Q: What does HSE06 ΔSCF on r²SCAN geometries give for the C-Ti pair (C_O–Ti_Zr) in monoclinic ZrO2 (#14) (charge -2, on the O site with 4 Zr at 2.15 to 2.27 Å, atom: Ti with 1 C at 1.90 Å and 6 O at 1.98 to 2.56 Å, part of the defect) (remark: such values missed their lab check, which had only other elements)?
A: The Ti 2p BE shift referenced to the titanium-on-zirconium defect with charge 0 is -2.42 eV.

Q: What does HSE06-D3(BJ)//r²SCAN+rVV10 with a CCSD(T) cluster correction give for the etch step H2O2(g) → H2O (near the surface, with no covalent bond to it) + O (on the site's own Si and its neighbour H), with the surface's Si-H (the named bond) parted (the first reaction of H2O2 near the Si-H end group's bond of (*Si)(*SiH)2SiH) on Si(110), with one H on each top Si atom (1.25 nm² cell) (remark: not checked against measurements)?
A: The pre-reaction adsorption energy (negative = favorable) is -0.17 eV and the reaction energy from separated reactants to product is -4.51 eV.

Task: estimate the r²SCAN result for an In atom (bonded to 5 O; 3.49 Å from the defect) at an O vacancy with one H 2.5 Å away (charge -1; as H on metal; the missing O was bonded to 1 In and 2 Zn; the metals nearest to the vacant site are Zn at 1.2 Å, In at 1.9 Å, Zn at 2.8 Å, Ga at 3.1 Å and Ga at 3.4 Å) in low-density non-crystalline InGaZnO4 (mass density 5.24 g/cm³) (remark: not checked against measurements; a learned potential made the glass; metals trap two of the electrons, and in HSE06 such forms are almost never as stable as charge +1; without the cell's charged background, about 0.2 eV higher per unit of positive charge; with the core hole its sign may differ).
Answer: initial-state chemical shift of the In 1s binding energy from its mean in the defect-free film 0.30 eV and initial-state ΔBE(In 1s) vs. the same atom without the defect -0.20 eV

Task: estimate the HSE06 on r²SCAN geometries result for a Ga atom (bonded to 5 O; 3.86 Å from the defect) at interstitial H (charge -1; as H on metal; nearest metals Ga at 1.6 Å, Ga at 2.0 Å, Ga at 2.7 Å, Ga at 2.9 Å and Ga at 2.9 Å) in Ga2O3 (amorphous) (remark: such values missed their lab check; a learned potential made the glass; usually not the lowest form at this charge).
Answer: ⁷¹Ga quadrupolar coupling constant C_Q -17.5 MHz

Task: estimate the G0W0@r²SCAN + r²SCAN+rVV10 relaxation energies result for Cd-site Ru in zinc-blende CdTe (#216) (remark: spin-orbit coupling matters here, and is left out; less sure for a partly filled d or f shell; not converged with the cell's size; not checked against measurements).
Answer: (+/2+) charge transition level above the VBM 0.52 eV

Q: What does r²SCAN on HSE06 geometries give for the Cl-Ge pair (Cl_O–Ge_Al) in alpha-Al2O3 (#167) (charge +1, spin 1/2, about C1 symmetry, nucleus: O with 3 Al at 1.86 to 1.97 Å and 1 Ge at 2.21 Å, 2.21 Å from the atom with the most spin) (remark: this charge is never the stable one; in a test radical the isotropic part was over 25% off the all-electron value)?
A: The isotropic ¹⁷O HFCC is -35.6 MHz and the anisotropic ¹⁷O hyperfine coupling constant b (A∥ = a + 2b) is -8.47 MHz.

Q: What does HSE06 give for Hf-site Pb in m-HfO2 (charge -1, spin 1/2, about C1 symmetry, nucleus: O with 2 Hf at 1.99 to 2.08 Å and 1 Pb at 2.16 Å, 2.16 Å from the atom with the most spin) (remark: this charge is never the stable one)?
A: The isotropic ¹⁷O HFCC is -61.7 MHz, the anisotropic ¹⁷O hyperfine coupling constant b (A∥ = a + 2b) is -16.4 MHz, the ¹⁷O quadrupolar coupling constant C_Q is -1.97 MHz, the asymmetry parameter η is 0.52, the atomic spin population (Voronoi partitioning) is 0.097 electrons and the site-projected net spin of s character (PAW sphere) is 0.008 electrons.

Q: What does rev-vdW-DF2 give for an ordered monolayer of the thiol C7H8S (R-SH → RS* + H*, R = benzyl, H* on a surface anion) on clean wz-ZnO(10-10) surface (coverage 2.39 molecules nm⁻², 2 per surface cell) (remark: this kind of calculation missed its lab check; such changes were mostly too negative)?
A: The work function shift relative to the uncoated surface, from the vacuum potential step in the absence of band bending is -1.03 eV.

Q: What does r²SCAN with half a core hole give for an O atom (of a hydroxyl; neighbours Ga at 2.00 Å (which has 5 O), In at 2.23 Å (6 O), Ga at 2.26 Å (6 O); H at 0.981 Å; 0.98 Å from the defect) at interstitial H (charge +1; as a hydroxyl; nearest metals Ga at 2.4 Å, Ga at 2.6 Å, Ga at 2.7 Å, In at 2.8 Å and In at 2.9 Å) in amorphous In-Ga-O with In:Ga = 1:5 (convolved with a 1 eV broadening function, energies calibrated on the observed peak of ZnO) (remark: such values missed their lab check; a learned potential made the glass)?
A: The O K-edge onset energy (σ = 0.25 Mb) is 533.85 eV, the centroid energy of the O K-edge absorption spectrum between 528 and 548 eV is 540.30 eV, the location of the 1st of 2 maxima in the O K-edge absorption cross-section is 536.3 eV and the O K-edge XAS peak position (peak 2 of 2) is 539.6 eV.

Q: What does optB88-vdW//rev-vdW-DF2 give for the reaction Pt(CH2CHCH2)2* → Pt(CH2CHCH2)(CH2CHCH)* + H* on Pt(111) (remark: the same calculation in rev-vdW-DF2 missed its lab check)?
A: The forward activation barrier from the adsorbed reactant is 1.03 eV and the transition-state energy relative to the gas-phase reactant is -2.27 eV.

Task: estimate the rev-vdW-DF2//r²SCAN+rVV10 result for the reaction O-Ti(OiPr)3* + H2O → O-Ti(OH)(OiPr)2* + iPrOH (co-reactant's ligand exchange; following O-H* + Ti(OiPr)4 → O-Ti(OiPr)3* + iPrOH; the grafted Ti is bonded to two O and one OH of the surface) on OH-covered a-Ta2O5 with 4.7 OH nm⁻² (surface cell area 1.27 nm²) (remark: not checked against measurements; one patch of a glass that a learned potential made).
Answer: adsorption energy prior to reaction, negative for binding -0.62 eV, E_rxn (separated products vs. separated reactants) 0.95 eV, reaction energy ΔE, separated reactants → separated products, at the most favorable site found 0.09 eV, ΔE_rxn from the separated reactants to the adsorbed products, prior to desorption 0.15 eV and E_des (product) 0.80 eV

Task: estimate the r²SCAN on r²SCAN+rVV10 geometries result for a C atom (bonded to 3 H and N; C-N 1.49 Å) of intact adsorbed Zr(NEtMe)4 on bare β-Si3N4(0001) (coverage 0.67 per nm²) (remark: the surface is metastable, as it has a lower form; partly dissociated, with a bond stretched by over 18%).
Answer: net Bader charge of the carbon atom in the ground state 0.23 e, q_Bader(C) with the core hole (hole charge included) -0.84 e and ΔN_Bader of the adsorbate (core-hole state minus ground state, overestimates charge transfer) 0.16

Task: estimate the ωB97X-D3(BJ) result for the gas-phase protolysis SnCl2 + PH3 → Sn(PH2)Cl + HCl.
Answer: ΔS_rxn at 298 K and 1 bar 6.3 J/(mol K) and zero-point vibrational energy contribution to the heat of reaction -3.1 kJ mol⁻¹

Task: estimate the harmonic transition-state theory on rev-vdW-DF2 result for the elementary step CH3CH2OH* → CH2CH2OH* + H* on Cl-covered Ir(111) with 7.8 preadsorbed Cl atoms per nm² (1.03 nm² surface supercell) (remark: this method missed its lab check on clean surfaces' barriers; the barrier may be too high, as the path starts above the reactants' lowest state; the search may have missed a lower arrangement of the layer).
Answer: log10 of the reactive sticking probability at 300 °C, assuming no blocking by the layer -11.2

Task: estimate the HSE06-D3(BJ)//r²SCAN+rVV10 with a ωB97M-V cluster correction result for the reaction Cl* + H* → HCl(g) (recombinative desorption) at the two atoms of the upper terrace's last dimer (Si-Cl and Ge-H) on otherwise H-covered Si(001)-2×1 with rebonded SB steps (4.73 nm² cell) (remark: not checked against measurements).
Answer: reaction energy including product desorption 2.74 eV, reaction energy, final state = products on the surface before desorption 2.51 eV and E_des (product) 0.23 eV

Task: estimate the HISS result for an O vacancy plus N close to the interface between amorphous SiO2 and β-phase Ga2O3(-201) (1.0 Å on the β-Ga2O3 side of interface 1) (remark: one site in one model; the passivant doesn't stay bonded at the defect; includes a wider rearrangement of the stack; the same calculation in HSE06 missed its lab check).
Answer: (+5/+4) defect level above E_V of β-Ga2O3 1.44 eV and (+4/-1) defect level above E_V of β-Ga2O3 2.50 eV

Q: What does HSE06 give for oxygen vacancy with incorporated hydrogen near the interface between amorphous ZrO2 and the amorphous Al2O3 beneath it (0.9 Å deep in a-Al2O3, measured from interface 1) (remark: one site in one model; includes a wider rearrangement of the stack; a lower structure may be missing; the passivant doesn't stay bonded at the defect; a nearby site is lower; a lower state of another sort isn't counted; its depth differs with its charge; not checked against measurements)?
A: The binding energy versus interstitial H 4.7 Å into amorphous Al2O3, positive if bound, p-type limit with E_F at the a-ZrO2 VBM is -0.30 eV and the binding energy (positive if bound) relative to interstitial H 4.7 Å into the amorphous Al2O3, Fermi level at mid-gap of amorphous ZrO2 is -0.30 eV.

Task: estimate the r²SCAN ΔSCF on HSE06 geometries result for an added F atom (bonded to 2 Al at 1.76 to 1.98 Å with an angle of 113°; 4.2 Å into the amorphous Al2O3 from the interface) at an O vacancy with added 2 F (charge 0; 5.6 Å into the amorphous Al2O3 from the interface) in a stack of amorphous Al2O3/amorphous InGaZnO4 heterostructure (remark: atoms' shifts narrowly missed their lab check; one small model of the interface).
Answer: core-level F 1s binding energy (on a scale that puts the mean O 1s line of the amorphous Al2O3 at 531 eV, calibrated to one measured line of each element) 685.98 eV

Q: What does r²SCAN+rVV10//rev-vdW-DF2 give for SiHCl2 on the N(CH3)2-modified NbSi2(10-12) slab (silicon termination, initial N(CH3)2 surface density 3.9 per nm²) (1.53 nm² surface supercell) (remark: the same calculation in rev-vdW-DF2 missed its lab check on clean surfaces; the surface itself rearranges; the layer rearranges into a higher form than its reference, and a lower one may exist)?
A: The formation energy relative to HCl(g), SiH4(g) and H2(g) is -1.75 eV and the change in adsorbate binding energy from the clean surface (positive = weakened, negative = strengthened) is 0.83 eV.

Q: What does r²SCAN+rVV10//rev-vdW-DF2 give for SiH3Cl adsorbed on Si-terminated IrSi(011) (axes b < a < c) precovered with 2.5 CH2CHCH2 per nm² (1.57 nm² cell) (remark: the same calculation in rev-vdW-DF2 missed its lab check on clean surfaces; an adsorbed state may be short-lived)?
A: The change in adsorbate binding energy from the clean surface (positive = weakened, negative = strengthened) is 0.13 eV.

Task: estimate the HSE06 result for the Mg-vacancy pair (Mg_Sc–V_Sc) in cubic Sc2O3 (#206) (ground-state structure at each charge state q) (remark: the spin is unsure; its two charges lie on unlike sites or axes; not checked against measurements).
Answer: (−/0) charge transition level above the VBM 1.39 eV, pressure coefficient of the (0/-1) transition level relative to the valence band maximum 0 meV/GPa and pressure coefficient of the (0/-1) transition level relative to the conduction band, as depth below the CBM 8 meV/GPa

Q: What does rev-vdW-DF2 give for the dissociation of adsorbed N2H4 into adsorbed NH2NH and H on Ru(10-15) at an EtCp precoverage of 1.8 nm⁻² (1.69 nm² surface supercell) (remark: this method missed its lab check on clean surfaces' barriers; any barrier to entering the layer is left out)?
A: The transition-state energy relative to the gas-phase reactant is -0.85 eV.

Q: What does RPBE give for an O vacancy near the interface of SiO2 on Si0.75Ge0.25(001) strained to Si (2.0 Å into the amorphous SiO2 from interface 1, total charge 0, reaction: Si-Si + NH3 → Si-NH2 + H-Si) (remark: one path at one site in one model; an end point may not be fully relaxed; may include a change elsewhere in the stack; the path dips below its end; not checked against measurements)?
A: The energy of reaction (final minus initial state) is -0.03 eV.

Q: What does r²SCAN on HSE06 geometries give for Si-site Tc in low quartz (SiO2) (charge +1, spin 1, about C2 symmetry, nucleus: O with 1 Si at 1.66 Å and 1 Tc at 1.80 Å, 1.8 Å from the atom with the most spin, mean of 2 alike) (remark: in a test radical the isotropic part was over 25% off the all-electron value)?
A: The isotropic ¹⁷O HFCC is -11.2 MHz and the anisotropic ¹⁷O hyperfine coupling constant b (A∥ = a + 2b) is 6.03 MHz.

Task: estimate the optB86b-vdW result for a bilayer of GaSe-type Ga2SeTe (Te-Ga-Ga-Se from the bottom) on GaSe-type Ga2SeTe (Se-Ga-Ga-Te from the bottom) in AbbA CbbC stacking (sites lettered from the bottom, anions in capitals) (remark: not checked against measurements; sensitive to the choice of valence shells).
Answer: energy relative to AbbA BaaB stacking 7.85 meV per unit cell and interlayer gap Δz between the interfacial atomic planes 3.475 angstrom

Q: What does HSE06 on r²SCAN geometries give for crystalline InAlP2 (P-4m2) with 6.8×10²⁰ cm⁻³ of Mg impurities at 6.25% In-site occupancy (periodically doped ordered alloy, neutral impurities, r2SCAN cell parameters from before doping, excluding SOC) (remark: not checked against measurements)?
A: The energy of the conduction valley at 0.21 of the way from Γ to Z relative to the band edge in the undoped host is 0.135 eV, the change upon doping in the energy offset from the CBM of the conduction valley at fractional position 0.21 on the path from Γ to Z is -0.003 eV, the height of the R conduction valley above the conduction band minimum, undoped host is 0.323 eV and the change on doping in the energy of the conduction valley at R relative to the band edge is 0.028 eV.

Q: What does PBEsol give for the band of the antisymmetric C-H stretch of CH3 bonded to N (the highest in wavenumber of 3 such; 3 modes per cell) at the reacting site after the step Si-H* + Hf(NMe2)4 → Si-Hf(NMe2)3* + HNMe2 on 4H-SiC(0001) slab with one H adsorbed on every first-layer Si atom (1.0 nm² supercell) (remark: not checked against measurements; the product may have lower forms; rough, from few k-points)?
A: The in-plane IR intensity per cell (x + y) is 30 km/mol.

Q: What does r²SCAN give for an O atom (bonded to 3 In and 1 Ga; 3.88 Å from the defect) at an O vacancy holding two H (charge +2; as one H on metal and a hydroxyl; the missing O was bonded to 1 In and 2 Ga; nearest metals Ga at 2.0 Å, Ga at 2.1 Å, In at 2.4 Å, In at 3.0 Å and Ga at 3.7 Å) in amorphous In-Ga oxide (In:Ga = 2:1) (remark: not checked against measurements; a learned potential made the glass; without the cell's charged background, about 0.2 eV higher per unit of positive charge; with the core hole its sign may differ)?
A: The initial-state chemical shift of the O 1s binding energy from its mean in the defect-free film is 0.43 eV and the initial-state ΔBE(O 1s) vs. the same atom without the defect is 0.45 eV.

Q: What does PBEsol on r²SCAN+rVV10 geometries give for the perovskite phase of PbTiO3 (Pm phase under (110) epitaxial strain of -2%, referred to pseudocubic axes a ≤ b) (remark: not checked against measurements)?
A: The average oxygen Born charge along a is -3.36 e, the mean Born charge of oxygen in the b direction is -3.05 e and the mean Born effective charge Z*_cc of O is -3.36 e.

Task: estimate the LAK on r²SCAN geometries result for an O atom (bonded to 4 In; 3.96 Å from the defect) at an O vacancy with one H 3.7 Å away (charge -1; as H on metal; the missing O was bonded to 4 In; the metals nearest to the vacant site are Ga at 1.7 Å, In at 1.7 Å, In at 1.8 Å, In at 3.2 Å and Zn at 3.6 Å) in amorphous 4:1:1 indium-gallium-zinc oxide (remark: such values missed their lab check; a learned potential made the glass; it may ionize in a larger cell; metals trap two of the electrons, and in HSE06 such forms are almost never as stable as charge +1).
Answer: oxygen-17 quadrupolar coupling C_Q 1.67 MHz

Task: estimate the r²SCAN+rVV10//rev-vdW-DF2 result for the reaction SiH3Br* → SiH2Br* + H* on Mo/Si-terminated tetragonal MoSi2(110) (remark: the same calculation in rev-vdW-DF2 missed its lab check; it probably has a faster way to split; the saddle is mainly another motion than the bond's breaking; further bonds break past the saddle).
Answer: forward activation barrier from the adsorbed reactant 0.59 eV and transition-state energy relative to the gas-phase reactant -1.22 eV

Task: estimate the rev-vdW-DF2 result for substitutional In at the Si site 3.3 Å below the Ni/Si-terminated NiSi(010) surface (lattice parameters b < a < c).
Answer: height of In relative to the top atomic plane of the clean surface -3.20 angstrom, distance of In from the ideal lattice position 0.16 angstrom, d_min(In–Ni) 2.49 angstrom, d_min(In–Si) 2.81 angstrom, q_Bader(In) 0.51 e and largest atomic displacement in the host lattice 0.33 angstrom